Calculated properties

formula; symmetry; system; measured; theory; remark; net magnetization [Bohr magnetons per atom]
YMn2O6; P-31m; -; -; r²SCAN; -; 0.56
Ti₂CuAl₃; R3̄m, #166; ε_biax = +0.75% in the (112̄0) plane; -; PBEsol+SOC; -; 0.09
BaMnGe; P4/nmm, #129; pressurized to 1 GPa; -; GGA-PBEsol; -; 0.75
NbMn₄Al; F4̄3m, #216; -; -; WC; -; 0.69
Cu₂Co₂PtNi; P4/mmm, #123; -; -; PBEsol+SOC; -; 0.66
Li₂ReBr₆; R3̄, #148; -; -; rVV10; not the ground state; 0.33
Sc₄HfTiCo₆; I4/mmm, #139; -; -; r²SCAN+rVV10; doubtful; 0.21
TiCu₇; Fm3̄m, #225; -; -; r²SCAN+rVV10; -; 0.11
VSi₄C₅; P3m1, #156; -; -; HLE17; -; 0.10
Nb2VAu9; P-3m1; -; -; HSE06; -; 0.78
Na₂MoBr₆; R3̄, #148; [112̄0] axis strained uniaxially by -3%; -; r²SCAN+rVV10; -; 0.22
La₂Mn₂O₃Te₂; I4/mmm, #139; ε_biax = -1.6% in the (100) plane; -; HSE06; -; 0.00
WTiS3Te; P3m1; -; -; PBEsol+SOC; -; 0.00
MnFe₂Co; R3̄m, #166; -; -; BEEF-vdW; -; 2.38
TiMoS₃Te; P3m1, #156; -; -; mBEEF; -; 0.02
SrCu3O4; Cmmm; -; -; LDA+U; doubtful; 0.12
Hg₂MnZnS₂Se₂; P1, #1; ε_biax = +3% in the (001) plane; -; GGA-PBEsol; -; 0.00
BeCuF4; P21/c; -; -; GGA-PBEsol; -; 0.17
Mn3Si; Fm-3m; -2.4% uniaxial strain along [001]; -; GGA-PBEsol; doubtful; 0.28
L21 MnPd₂In; -; ε_biax = +1.5% in the (001) plane; -; SOGGA; -; 1.05
Co₄PtNi; P6/mmm, #191; pressurized to 12 GPa; -; r²SCAN+rVV10; -; 1.48
MnZnS₂; P4̄m2, #115; -; -; r²SCAN; -; 0.00
TiMoS3Se; Cm; on the lattice of TiZrS3Se; -; r²SCAN; -; 0.33
Heusler Co₂MnGa; -; [111] axis strained uniaxially by +1.5%; unstrained Co2MnGa (L21, Fm-3m): saturation moment per atom = 1.01 μB (spontaneous magnetisation at 4.2 or 5 K); LAK; -; 1.35
Co₂RhAl₃; P4/mmm, #123; -; -; AM05; -; 0.00
Sr₂Au₂NiO₂Se₂; I4/mmm, #139; using the Sr₂Ag₂NiO₂Se₂ cell parameters; -; r²SCAN; -; 0.19
EuOF; R3̄m, #166; -; -; LDA (VWN); -; 2.00
La₂Mn₂O₃Se₂; I4/mmm, #139; -; -; optB86b-vdW; -; 0.00
AlB2-type CrB₂; -; ε_biax = +0.75% in the (112̄0) plane; -; LDA; -; 0.30
Ba₂Er₂O₅; C2/m, #12; (010) biaxial strain, ε∥ = +2.25%, ε⊥ = 0; -; HSE06; -; 0.67
ScMnPb; P63/mmc; -; -; PBEsol+SOC; -; 0.95
Ba3Ti2S6; I4/mmm; -1% biaxial strain in the (001) plane; -; r²SCAN; -; 0.13